{"compound": "GaBr₂I", "space_group": "P6₃/mmc, no. 194", "method": "GGA-PBEsol", "elastic modulus C44 [GPa]": -3.64}
{"compound": "sodium yttrium oxide", "space_group": "P6₃/mmc, no. 194", "method": "HSE", "calculated lowest direct band-gap energy E_dir [eV]": 5.660}
{"compound": "phosphorus trichloride", "space_group": "P6₃, no. 173", "system": "at 1.5 GPa", "method": "r2SCAN+D3(BJ)", "average volume per atom [Å^3/atom]": 26}
{"compound": "MgCd₂WO₆", "space_group": "R3, no. 146", "method": "GGA-PBEsol", "θD from elastic constants [K]": 429.4}
{"compound": "Cd₂AlPN₄", "space_group": "Pmn2₁, no. 31", "method": "SOGGA11-X", "calculated energy gap [eV]": 4.4}
{"compound": "Cu₃Sn₂Pb", "space_group": "R32, no. 155", "method": "HSE12", "N(E) within ~0.4 eV of EF [states/eV per atom]": 0.289}
{"compound": "silicon diselenide", "space_group": "Ibam, no. 72", "system": "at 8 GPa", "method": "r2SCAN+rVV10", "calculated lowest direct band-gap energy E_dir [eV]": 1.959}
{"compound": "YBaCuFeO₅", "space_group": "P4mm, no. 99", "system": "+2% strain along the [001] axis, no transverse cell relaxation", "method": "HSE", "remark": "not the ground state", "magnetic moment per atom [Bohr magnetons per atom]": 0.7}
{"compound": "CsVOBr₃Cl", "space_group": "P1, no. 1", "method": "r2SCAN+rVV10", "calculated lowest direct band-gap energy E_dir [eV]": 1.116}
{"compound": "TiSnO4", "space_group": "I41/amd", "system": "on the lattice of HfSnO4", "method": "BEEF-vdW", "remark": "without LO-TO splitting", "highest-frequency Γ mode without LO–TO splitting [cm^-1]": 794}
{"compound": "Heusler TaCo₂Al", "method": "GGA-PBEsol", "average volume per atom [Å^3/atom]": 13}
{"compound": "Cd₂Hg₂S₃Se", "space_group": "Pmm2, no. 25", "method": "PET-MAD-S 1.6 (machine-learned potential)", "bulk modulus [GPa]": 54}
{"compound": "K₂ThAu₂Te₄", "space_group": "C2/m, no. 12", "method": "PET-MAD-S 1.6 (machine-learned potential)", "ΔEf [eV atom⁻¹]": -1.0}
{"compound": "MgCdZnO₃", "space_group": "P3m1, no. 156", "system": "-0.75% strain applied along the [1-100] axis", "method": "mBJ", "calculated energy gap [eV]": 2.2}
{"compound": "D03 Fe₃Ga", "method": "HSE", "remark": "doubtful; without LO-TO splitting", "highest-frequency Γ mode without LO–TO splitting [cm^-1]": 254}
{"compound": "LuCu₂O₄", "space_group": "I4₁/a, no. 88", "method": "GGA-PBEsol", "ΔEf [eV atom⁻¹]": -1.7}
{"compound": "In2AlPSb2", "space_group": "Cm", "system": "at 4 GPa", "method": "r2SCAN0", "calculated lowest direct band-gap energy E_dir [eV]": 2.184}
{"compound": "KAgTl2O2", "space_group": "Cm", "method": "HSE", "calculated energy gap [eV]": 1.2}
{"compound": "Ta₃Mo", "space_group": "Immm, no. 71", "method": "r²SCAN", "mass density [g cm⁻³]": 15.27, "mean nearest-neighbour distance [angstrom]": 2.761, "unit-cell edge length a [angstrom]": 3.241, "unit-cell parameter b [angstrom]": 4.635, "c-axis lattice parameter [angstrom]": 9.247, "average distance from the Ta site to the atoms in its nearest-neighbour shell [angstrom]": 2.955}
{"compound": "Cd2Hg3Se5", "space_group": "R3m", "method": "GGA-PBEsol", "average volume per atom [Å^3/atom]": 29}
{"compound": "YRhNiB₂C", "space_group": "I-4m2, no. 119", "method": "r²SCAN", "ΔEf [eV atom⁻¹]": -0.7}
{"compound": "NaRbSeO₄", "space_group": "I-4, no. 82", "method": "HSE", "ΔEf [eV atom⁻¹]": -1.4}
{"compound": "TiRuAl₄", "space_group": "Cmmm, no. 65", "method": "GGA-PBEsol", "θD from elastic constants [K]": 491.0}
{"compound": "ZnSiAs2", "space_group": "R3m", "system": "at 1.5 GPa", "method": "r²SCAN", "relative change in volume ΔV/V0 [%]": -2.016}